Simulation summary

GGA-PBEsol predicts that Hf1 N6 Y5(010) surface (C2/m, no. 12) (5.1 Å thick) has a density of states N(E) averaged over approximately EF ± 0.2 eV of 0.253 states/eV per atom.
HSE03 gives Au1 Mo1 V2(101) surface (P4/nmm, no. 129) (9.0 Å thick) a workfunction of 4.08 eV.